Calculated properties

[r²SCAN+rVV10] Sr3Te2Se (Immm, orthorhombic), T = 600 K: a-axis phonon thermal conductivity κ_ph = 2.7 W/(m·K), b-direction phonon thermal conductivity k_ph = 3.1 W/(m·K), κ_L along c = 2.7 W/(m·K)
[r²SCAN] Ba2TaMoN5 (Cmc21): mean phonon frequency ⟨ω⟩ for Ba atoms = 105 1/cm, mean phonon frequency ⟨ω⟩ for Ta atoms = 154 1/cm, mean phonon frequency ⟨ω⟩ for Mo atoms = 271 1/cm, mean phonon frequency ⟨ω⟩ for N atoms = 480 1/cm
[r²SCAN] AgCu2F6 (C2/m), at 300 K: median mean free path of heat carriers = 7.7 nm, median velocity of the phonons responsible for heat conduction = 2.0 km s⁻¹, median phonon lifetime (heat-carrying modes) = 3.5 ps
[r²SCAN] ordered BeSiAs0.5P1.5 (C2, monoclinic), T = 600 K: median mean free path of heat carriers = 220 nm, median velocity of the phonons responsible for heat conduction = 4.2 km s⁻¹, median phonon lifetime (heat-carrying modes) = 49 ps